DFT results

crystal	space group	system	theory	result
AlTiCe<sub>2</sub>O<sub>6</sub>	R-3, no. 148	-	r²SCAN	formation enthalpy -3.50 eV/atom
In<sub>2</sub>Se (indium(I) selenide)	P-3m1, no. 164	-1% biaxial strain in the (11-20) plane	MACE-MPA-0 (machine-learned potential)	volume 28.2 Å³ per atom